DFT results

Formula & Case & Theory & Remark & Result \\
\hline
vacuum-separated ZrO2 (-111) slab containing 5 cation layers and constructed from the monoclinic structure (space group P21/c) & with 1 × (O added as a peroxide) on each face per 44 Å² cell & r2SCAN+rVV10 & not checked against measurements & interlayer relaxation between cation layers 1 and 2 relative to the bulk (numbered from the surface, averaged over both faces) 0.9 %; interlayer relaxation between cation layers 2 and 3 relative to the bulk (numbered from the surface, averaged over both faces) 0.2 % \\
vacuum-separated HfO2 (010) slab containing 6 cation layers and constructed from the monoclinic structure (space group P21/c) & with 2 × (O added as a peroxide) on each face per 26 Å² cell & r2SCAN+rVV10 & not checked against measurements & interlayer relaxation between cation layers 1 and 2 relative to the bulk (numbered from the surface, averaged over both faces) -9.4 %; interlayer relaxation between cation layers 2 and 3 relative to the bulk (numbered from the surface, averaged over both faces) 1.7 %; interlayer relaxation between cation layers 3 and 4 relative to the bulk (numbered from the surface, averaged over both faces) -0.7 % \\
freestanding AlN thin film with (11-20) orientation and 3 cation layers derived from the wurtzite structure (P63mc) & bare & r2SCAN+rVV10 & this method missed its lab check & interlayer relaxation between cation layers 1 and 2 relative to the bulk (numbered from the surface, averaged over both faces) -9.8 % \\
4-cation-layer brookite TiO2(001) slab in vacuum & indexed on a 9.2 × 5.4 × 5.1 Å cell, bare & r2SCAN+rVV10 & this method missed its lab check & interlayer relaxation between cation layers 1 and 2 relative to the bulk (numbered from the surface, averaged over both faces) -2.7 %; interlayer relaxation between cation layers 2 and 3 relative to the bulk (numbered from the surface, averaged over both faces) 3.7 % \\
a free-standing (001) film of 6 cation layers cut from polar orthorhombic (Pca21) Hf0.5Zr0.5O2 & polar axis c, Hf and Zr in alternate planes, with 1 × (O²⁻ added on the positive face and O²⁻ taken off on the negative face) per 26 Å² cell, faces named by its polarization as cut & r2SCAN+rVV10 & not checked against measurements; the film left that phase as it relaxed, and what it became depends on the search & bulk-referenced out-of-plane strain between cation planes 1 and 2 (labeled from the face with positive bound polarization charge) 4.3 %; bulk-referenced out-of-plane strain between cation planes 2 and 3 (labeled from the face with positive bound polarization charge) 4.3 %; bulk-referenced out-of-plane strain between cation planes 3 and 4 (labeled from the face with positive bound polarization charge) 3.5 %; bulk-referenced out-of-plane strain between cation planes 4 and 5 (labeled from the face with positive bound polarization charge) 4.3 %; bulk-referenced out-of-plane strain between cation planes 5 and 6 (labeled from the face with positive bound polarization charge) 4.3 % \\
isolated MgO(110) slab of 10 cation planes built from the B1 (Fm-3m) phase & 2×2 cell, with 1 H2O taken up on each face per 50 Å² cell & r2SCAN+rVV10 & not checked against measurements & interlayer relaxation between cation layers 1 and 2 relative to the bulk (numbered from the surface, averaged over both faces) -8.5 %; interlayer relaxation between cation layers 2 and 3 relative to the bulk (numbered from the surface, averaged over both faces) 4.1 %; interlayer relaxation between cation layers 3 and 4 relative to the bulk (numbered from the surface, averaged over both faces) -1.5 %; interlayer relaxation between cation layers 4 and 5 relative to the bulk (numbered from the surface, averaged over both faces) 0.7 %; interlayer relaxation between cation layers 5 and 6 relative to the bulk (numbered from the surface, averaged over both faces) -0.5 % \\
a free-standing (10-10) film of 12 cation layers cut from α (corundum, R-3c) Al2O3 & indexed on a 4.8 × 4.8 × 13.0 Å cell, in-plane lattice relaxed, with areas as cut, bare & r2SCAN+rVV10 & this method missed its lab check & interlayer relaxation between cation layers 1 and 2 relative to the bulk (numbered from the surface, averaged over both faces) 1.1 %; interlayer relaxation between cation layers 2 and 3 relative to the bulk (numbered from the surface, averaged over both faces) 7.5 %; interlayer relaxation between cation layers 3 and 4 relative to the bulk (numbered from the surface, averaged over both faces) -2.5 %; interlayer relaxation between cation layers 4 and 5 relative to the bulk (numbered from the surface, averaged over both faces) 2.8 %; interlayer relaxation between cation layers 5 and 6 relative to the bulk (numbered from the surface, averaged over both faces) -0.5 %; interlayer relaxation between cation layers 6 and 7 relative to the bulk (numbered from the surface, averaged over both faces) 1.4 % \\
(100)-oriented freestanding β-Ga2O3 (C2/m) film 6 cation layers thick & indexed on a 12.2 × 3.0 × 5.8 Å cell, 2×1 cell, with 4 HF taken up on each face per 35 Å² cell & r2SCAN+rVV10 & not checked against measurements & interlayer relaxation between cation layers 1 and 2 relative to the bulk (numbered from the surface, averaged over both faces) -0.1 %; interlayer relaxation between cation layers 2 and 3 relative to the bulk (numbered from the surface, averaged over both faces) 0.0 %; interlayer relaxation between cation layers 3 and 4 relative to the bulk (numbered from the surface, averaged over both faces) -0.1 % \\